We ran PET-OMAD-S (machine-learned potential) on InAl2BN4 (P-42m) and found that its cell volume per atom is 10 Å3/atom.
When Pb2HgSnS4 (Pmm2) is calculated with PBEsol, the formation energy per atom is -0.4 eV/atom.
We ran r2SCAN on HfNbCr4 (F-43m) and found that its a-axis length is 6.980 Å, its calculated density is 9.362 g/cm³ and its mean NN distance is 2.607 Å.
We ran PET-OMat-S (machine-learned potential) on CoCu4Sn (F-43m) (remark: not the ground state) and found that its formation energy per atom is 0.2 eV/atom.
We ran r2SCAN+rVV10 on Bi4As2S3 (P-3m1) and found that its cell volume per atom is 26 Å3/atom.
When ordered Sr0.5Ca0.5HfN2 (P4mm) is calculated with PET-OMAD-S (machine-learned potential), the cell volume per atom is 16 Å3/atom.
When SiO2 (Cc) is calculated with r2SCAN, the total (electronic + ionic) dielectric constant is 4. As measured, SiO2 (phase not stated) has a static permittivity of 4 (298 K).
When PbZnTe2 (P-4m2) (constrained to the HgZnTe2 lattice) is calculated with HISS, the computed energy gap is 0.4 eV.
We ran HSE06 on Cu2CdSiSeTe3 (Cm) (remark: without LO-TO splitting) and found that its top zone-centre optical mode is 385 cm⁻¹.
We ran LAK on MoPt3Cu2 (P4/mmm) (remark: doubtful: it includes the strain energy of another functional's geometry) and found that its formation energy per atom is -0.3 eV/atom.
We ran PBEsol+SOC on WAl (P4/nmm) and found that its computed energy gap is 0.0 eV.
When HfAsBi (P4/nmm) is calculated with r2SCAN, the formation energy per atom is -0.3 eV/atom.